We ran PBEsol on HfNb$_{2}$Mo$_{3}$ (P4/mmm) and found that its resistivity–mean free path product in the basal plane is 5.745 10⁻¹⁶ Ω m², its ρλ figure of merit for c-axis transport is 7.947 10⁻¹⁶ Ω m², its Hill-averaged Poisson ratio is 0.369, its speed of sound (longitudinal, polycrystalline) is 5.152 km/s, its transverse elastic wave velocity in the polycrystal is 2.349 km/s and its elastic Debye temperature θ$_{D}$ is 308.2 K.